Calculated properties

AM05 gives potassium copper iron hydride (K2CuFeH6) in P4/mmm an enthalpy of formation of 0.01 eV/atom.
r2SCAN+rVV10 predicts that Ge2SbGaTe5 in P3m1 has an enthalpy of formation of -0.10 eV/atom.
GGA-PBEsol predicts that InGa2AlO6 in R3 has an enthalpy of formation of -2.12 eV/atom.
GGA-PBE gives As2SbTe2S in P-3m1 an enthalpy of formation of 0.15 eV/atom.